Calculated properties

compound  symmetry  system  theory  result
SnSi8C  R3m, rhombohedral  -1.6% uniaxial strain along [11-20]  HSEsol  atomic volume 18.9 Å³/atom
LaScAl2O6  P-3m1, trigonal  +0.5% uniaxial strain along [11-20]  GW (G₀W₀@r²SCAN)  strong-absorption edge at α = 10 × 10⁴ cm⁻¹ 5.879 eV; reflectance R at λ = 589 nm 9.631 %; refractive index at a wavelength of 589 nm 1.900; k (589 nm) 0.000; refractive index at a wavelength of 193 nm 2.490; k (193 nm) 0.206
Cs2AgRhCl6  Fm-3m, cubic  -  rSCAN  strong-absorption edge at α = 10 × 10⁴ cm⁻¹ 2.230 eV; reflectance R at λ = 589 nm 27.03 %; refractive index at a wavelength of 589 nm 3.162; k (589 nm) 0.095; refractive index at a wavelength of 193 nm 1.524; k (193 nm) 0.131
La2FeScSe6  Fm-3m, cubic  at 1 GPa  PBEsol  D(E) averaged from about 0.2 eV below to about 0.2 eV above E_F 0.568 states/eV per atom; degree of spin polarisation around E_F -82.59 %; highest spin magnetic moment among all atomic sites 0.882 μB